## K2Na2NpS4 (space group C2/m)
r²SCAN+rVV10 results
electron effective mass along b: 3.5 mₑ
electron m* at 13° relative to [101]: 35 mₑ

## Heusler AlZrNi$_2$
DFT-r2SCAN results
Fermi-level density of states: 0.78 per eV per atom

## Sn$_2$AuAgTe$_4$ (space group P2/m, no. 10)
r²SCAN+rVV10 results
N(E$_F$) with SOC: 0.33 per eV per atom

## V$_2$Ba$_3$O$_7$ (space group I4/mmm, no. 139)
GW (G0W0 from r²SCAN) results
calculated E$_g$: 1.35 eV